Simulation summary

Formula  Symmetry  Case  lab value  Theory  Result
W9Tc11Zn3Si37  P4  -  -  DFT-r2SCAN  bulk modulus 228 GPa
Be2BPN4(110) surface  C222_1  -  -  DFT-r2SCAN  surface energy 0.80 J/m²
HfFe6Si4P2  Immm  -  -  DFT-r2SCAN  formation energy -0.32 eV per atom
Tl5Pd19  Pmm2  -  -  RPBE  adsorption energy of H by RPBE -0.42 eV
BiPb2RbSe4  R3m  -  -  r2SCAN+rVV10  formation energy -0.79 eV per atom
Ru2TbSi2  I4/mmm  -  -  DFT-r2SCAN  bulk modulus 161 GPa
PdBaS2  I4_1/amd  -  -  G0W0 with spin-orbit coupling  theoretical band gap 1.78 eV
Al6AsP5  C2  point defect Si_P  -  r2SCAN+rVV10, against HSE06's band edges  defect's deepest level, from the nearer band edge 0.81 eV; defect's donor level, below the conduction-band bottom 1.80 eV; dopant acceptor level above the valence-band top 0.81 eV
AlP (aluminum phosphide)  Pbca  -  AlP (F-43m): band gap = 2.43 eV  DFT-HSE06  theoretical band gap 2.74 eV
Ti36Si24N  P4/m  nonmagnetic calculation  -  DFT-r2SCAN  density 4.40 g/cm³; cohesive energy 5.51 eV/atom; states at Fermi level 0.686 per eV per atom
LiB6C  Amm2  -  -  DFT-HSE06  theoretical least direct gap 2.45 eV
Cu5RhSr6As6  P-62m  -  -  DFT-HSE06  formation energy -0.92 eV per atom